First-principles data

When B5 Be6 Cs1 Na2 O15 [C2, #5] is calculated with r2SCAN meta-GGA, the largest component of the Pockels tensor is 0.35 pm/V, the maximum electro-optic figure of merit n³r is 1.27 pm/V and the maximum electro-optic figure of merit n³r/ε (ε along the field) is 0.22 pm/V. When C3 Mg2 [C2/m, #12] is calculated with r2SCAN meta-GGA, the average on-site force constant of Mg is 111 N/m and the average on-site force constant of C is 468 N/m.